Computed values

[r²SCAN+rVV10] Ge-doped tetragonal Hf₀.₅Zr₀.₅O₂ (P42/nmc) with 9.38% of the cation sites substituted, relaxed lattice parameters and positions (zero stress), one Zr₁₅Hf₁₄Ge₃O₆₄ SQS, no configurational averaging (remark: this method missed its lab check; the tetragonal cell is distorted, and is tetragonal only on average; functionals disagree widely): εr^S (static, mean) = 43.6, lowest eigenvalue of the clamped static dielectric tensor = 18.0, intermediate principal static dielectric constant (strain-clamped) = 47.3, highest principal static relative permittivity at constant strain = 65.5
[ωB97M-V/SMD//B3LYP-D4 with no outer waters] the aqueous conversion of [Ta(C2O4)(OH)4]⁻ (distorted octahedral, singlet, ligand bound by 2 carboxyl O) to [Ta(C2O4)(OH)4(H2O)]⁻ (pentagonal bipyramidal, singlet, ligand bound by 2 carboxyl O), balanced by liquid water; ligand, in any protonation state: oxalate (remark: not checked against measurements): standard-state Gibbs free energy change (25 °C) = 25.8 kJ/mol
[RPBE//rev-vdW-DF2] reaction HI* + F* → HF* + I* on Ru(0001) precovered with 11.8 O per nm², supercell area of 1.02 nm² (remark: the barrier may be too low, as DFT didn't follow the whole path; DFT didn't follow the whole path): energy barrier measured from the isolated adsorbed reactants = 0.41 eV, reverse activation energy relative to the separately adsorbed products = 1.71 eV
[r²SCAN+rVV10] Si2H6 adsorbed on a free monolayer of MoS2, coverage 0.72 per nm², intact: shortest nonbonded distance from Si of the adsorbed species to S of the substrate surface = 3.66 angstrom, largest change in Si–Si bond distance upon adsorption = 0.013 angstrom, largest adsorption-induced change in Si-H bond length = 0.001 angstrom
[DFT-r2SCAN] InGaZnO₄ [P2/m, No. 10], defect pair of antisite zinc on the gallium sublattice and silicon replacing gallium, net charge 0, row-wise ordering of Ga and Zn atoms: Bader charge of one Ga atom 3.6 Å from the defect center = 1.93 e, Zn Bader charge averaged over 2 atoms located 4.3 Å from the center of the defect = 1.33 e, Bader charge of one O atom 4.8 Å from the defect center = -1.30 e, Bader charge of one Ga atom 4.9 Å from the defect center = 1.93 e
[PBEsol on HSE06 geometries] amorphous Al₂O₃ on an amorphous In₃GaZn₂O₈ substrate, O vacancy with added 2 H (charge +4; 0.3 Å into the amorphous In3GaZn2O8 from the interface; nearest its centre are O at 2.0 Å, In at 2.2 Å and O at 2.3 Å) in a stack (remark: atoms' shifts narrowly missed their lab check; one small model of the interface; includes a wider rearrangement of the stack; the passivant doesn't stay bonded at the defect; a lower structure may be missing): defect-induced initial-state O 1s core-level shift for one atom 2.0 Å from the defect center = -0.07 eV, defect-induced initial-state In 3d core-level shift for one atom 2.2 Å from the defect center = 0.50 eV, defect-induced initial-state O 1s core-level shift for one atom 2.3 Å from the defect center = 2.79 eV, defect-induced initial-state Ga 2p core-level shift for one atom 2.5 Å from the defect center = -0.01 eV, defect-induced initial-state O 1s core-level shift for one atom 2.5 Å from the defect center = 0.98 eV, defect-induced initial-state Al 2p core-level shift for one atom 2.7 Å from the defect center = 1.07 eV
[DFT-HSE06] monoclinic Ga₂O₃, hydrogen replacing oxygen, threefold-coordinated O site (two tetrahedral Ga neighbors), +1 charge state: H-Ga bond length (2 nearest Ga atoms) = 1.74 angstrom, stretching force constant between hydrogen and each of its 2 nearest gallium atoms = 2.5 eV/Å², H–Ga distance (3rd nearest Ga atom) = 2.49 angstrom, H–Ga bond-stretching force constant k (3rd closest Ga atom) = -0.8 eV/Å²
[r²SCAN+rVV10] a 3-atom Ir cluster on monolayer 1T-HfS2, lowest form found, including any reaction with the surface (remark: it reacts with the surface, and a lower structure may well be missing): d_min(Ir-Ir) in the cluster = 2.65 angstrom, shortest bond length to surface S = 2.28 angstrom, Bader charge transfer from the cluster to the support (positive when the cluster loses electrons) = -0.53 e, net spin magnetisation of the cluster by Hirshfeld partitioning = 0.3 μ_B, E_adh (vs. isolated cluster at its as-adsorbed geometry, positive if bound) = 11.57 eV
[rev-vdW-DF2] CO on Mo(110) in the presence of 10.7 nm⁻² of preadsorbed CO, supercell area of 1.12 nm² (remark: this method missed its lab check on clean surfaces): adsorption energy ΔE_ads (exothermic negative) = -0.93 eV, change in adsorption energy relative to the clean surface (positive = weaker binding) = 1.04 eV
[PBE0-D3(BJ)//ωB97X-D3(BJ)] gaseous ReH4⁻, quintet, anion of: rhenium tetrahydride: ΔE_elec(triplet − quintet) = 0.21 eV, E(singlet) − E(quintet) = 0.25 eV
[harmonic transition-state theory on rev-vdW-DF2] reaction cyclo[CH(Si)CHCHCHCH]* → (Cp)* + Si* on Ru/Si-terminated CsCl-type RuSi(110) (remark: this method missed its lab check on barriers): log10 of the forward rate constant in s⁻¹ at 200 °C = 7.7, log10 of the forward rate constant in s⁻¹ at 300 °C = 8.7, log10 of the forward rate constant in s⁻¹ at 400 °C = 9.3, 300 °C reverse rate constant per site at unit coverages, log10(k/s⁻¹) = 11.0
[RPBE ΔSCF on r²SCAN+rVV10 geometries] clean Rh(111), C atom (in C2H5; bonded to 3 H and C; one of 2 alike) of reacted GaEt3 (split into C2H5Ga (on Rh) and 2 × C2H5 (on Rh)), 1.01 nm⁻² coverage (remark: its lab check passed, but had no case like this; other products may be lower): carbon 1s electron binding energy below the Fermi level after calibration against a single experimental peak = 284.27 eV
[transition-state theory on r²SCAN+rVV10] amorphous SiO2, one Ar atom, at one cell's bottleneck, in a ring of 9 Si and 9 O atoms, centred 2.18 Å from the nearest atom of the undisturbed glass, closest contact Ar to O 2.61 Å (remark: not checked against measurements; a learned potential made the glass; uncertain by an order of magnitude or more): decadic logarithm of the gas permeability coefficient in mol·m⁻¹·s⁻¹·Pa⁻¹ for that cell at infinite dilution and 25 °C = -34.0, decadic logarithm of the gas permeability coefficient in mol·m⁻¹·s⁻¹·Pa⁻¹ for that cell at infinite dilution and 200 °C = -26.6, decadic logarithm of the gas permeability coefficient in mol·m⁻¹·s⁻¹·Pa⁻¹ for that cell at infinite dilution and 400 °C = -22.9, decadic logarithm of the gas permeability coefficient in mol·m⁻¹·s⁻¹·Pa⁻¹ for that cell at infinite dilution and 900 °C = -19.1
[ωB97M(2)//PBE0-D3(BJ)] gas-phase reaction InH3 + H2O → InH2(OH) + H2 (remark: not checked against measurements): reaction enthalpy ΔHr at T = 298 K = -29.9 kJ/mol
[DFT-PBEsol] perovskite cell of 8 SrTiO₃ units with 5 of its strontium atoms replaced by calcium, one quasi-random cell, stress-free, space group Pm, pseudocubic axes a ≤ b ≤ c, single domain at 0 K and fixed strain (remark: the same calculation in r2SCAN+rVV10 missed its lab check; the perovskite cell's tilts and polarity may come from its cation order; the cell is polar, so this may be a frozen ferroelectric's response; omits the quantum motion that keeps real SrTiO3 non-polar): lowest principal static dielectric constant = 110, middle eigenvalue of the static dielectric tensor = 177, largest principal static dielectric constant = 460
[DFT-r2SCAN] ZrSi2 [Cmcm], Ge on Zr's site (remark: not checked against measurements): E_f − E_f,min for Ge sites, Zr-rich limit bounded by zero native defect formation energy = 4.89 eV, E_f − E_f,min for Ge sites, Si-rich limit bounded by zero native defect formation energy = 0.19 eV, defect formation energy relative to the lowest-energy Ge site, with chemical potentials halfway between their extremes = 2.54 eV
[PBEsol on HSE06 geometries] Si₂N₂O [Cmc2₁, No. 36], defect pair of a silicon vacancy and antisite oxygen on the nitrogen sublattice, charge 0, spin 1/2, about C1 symmetry, nucleus: Si with 1 O at 1.62 Å and 3 N at 1.70 to 1.89 Å, 3.08 Å from the atom with the most spin (remark: the isotropic part lacks core polarization): isotropic HFCC of ²⁹Si = -30.3 MHz, axial spin-dipolar term b of the ²⁹Si A-tensor (A∥ = a_iso + 2b) = -3.41 MHz
[r²SCAN-D4//ωB97X-D3(BJ)] gas-phase ion-pair formation e⁻ + SiMe2I → SiMeI⁺ + CH3⁻ + e⁻ (remark: not checked against measurements): thermochemical reaction threshold ΔE(0 K) = 10.64 eV
[DFT-r2SCAN] amorphous mixed oxide of indium, gallium and zinc in the atomic proportions 1:3:6, O atom (bonded to 1 In, 1 Ga and 2 Zn; 2.61 Å from the defect) at an O vacancy holding two H (charge +2; as one H on metal and a hydroxyl; the missing O was bonded to 1 Ga and 3 Zn; nearest metals Ga at 1.8 Å, Zn at 2.1 Å, Zn at 2.3 Å, Zn at 2.8 Å and Zn at 3.3 Å) (remark: not checked against measurements; a learned potential made the glass; the structure isn't a minimum in HSE06; without the cell's charged background, about 0.2 eV higher per unit of positive charge; with the core hole its sign may differ): initial-state ΔBE(O 1s) vs. the O mean in the defect-free film = 0.45 eV, initial-state contribution to the O 1s binding energy shift, referenced to the same atom with no defect present = 0.36 eV
[r²SCAN+rVV10//rev-vdW-DF2] Si-terminated TiSi(210) (lattice constants b < c < a) with adsorbed SiClI (remark: the same calculation in rev-vdW-DF2 missed its lab check): formation energy referenced to gas-phase HCl, SiH₄, HI and H₂ = -2.75 eV
[LAK on r²SCAN geometries] amorphous mixed oxide of indium, gallium and zinc in the atomic proportions 2:1:2, In atom (bonded to 5 O; 2.59 Å from the defect) at interstitial H (charge -1; as a hydroxyl; nearest metals In at 2.6 Å, Zn at 2.7 Å, In at 2.7 Å, In at 2.7 Å and In at 2.8 Å) (remark: such values missed their lab check, which had only other elements; a learned potential made the glass; it may ionize in a larger cell; metals trap two of the electrons, and in HSE06 such forms are almost never as stable as charge +1; includes a lasting rearrangement of the glass): C_Q(¹¹⁵In) = -173 MHz
[DFT-r2SCAN] a-In-Ga-O (cation ratio In:Ga = 1:1), O atom (bonded to 2 In and 1 Ga; 2.99 Å from the defect) at an O vacancy holding two H (charge +2; as one H on metal and a hydroxyl; the missing O was bonded to 1 In and 2 Ga; nearest metals Ga at 1.8 Å, Ga at 1.9 Å, In at 2.4 Å, Ga at 3.4 Å and In at 3.8 Å) (remark: such values missed their lab check; a learned potential made the glass): ¹⁷O quadrupolar coupling constant C_Q = 5.62 MHz, quadrupole asymmetry parameter η = 0.31
[DFT-PBEsol] rutile TiO2 with 2 Te for Ti in 8 formula units, one quasi-random cell, stress-free, space group Cm (remark: not checked against measurements): lowest Γ-point optical phonon frequency (24-atom cell, no LO-TO splitting) = 45 cm^-1, maximum optical phonon frequency at Γ (24-atom cell, LO–TO splitting neglected) = 769 cm^-1
[DFT-r2SCAN] Sb substituting for Si at the coincidence interface of B20 CoSi(001) with Ta-terminated WC-type TaN(0001), Si replaced by a solute atom 1.3 Å from the interface, coverage one solute per 1.54 nm², 8 and 21 surface cells matched, relative rotation 0°, TaN strained -0.5% and -1.5% (remark: not checked against measurements; an idealized interface, with no sites tried inside the TaN; the host has moments that may be an artifact; the interface was relaxed in a higher electronic state): bulk-to-segregation-site energy difference for the solute, substitutional in bulk CoSi as reference (negative = exothermic segregation) = -1.11 eV